When Hf4ZrVN4 (Cm) is calculated with DFT (PBEsol), the DOS within ~0.2 eV of E_F is 0.463 states/eV per atom.